Computed values

With HSE06 on r2SCAN+rVV10 geometries, we obtain for a bilayer of H-WSeTe (Te-W-Se from the bottom) on H-WSeTe (Se-W-Te from the bottom) in AbA BcB stacking (sites lettered from the bottom, anions in capitals) (remark: not checked against measurements) an EVB(K) − E_(VB−1)(K) of 43 meV and an interlayer electrostatic potential difference (top minus bottom, averaged over each layer's atoms) of -26.0 mV.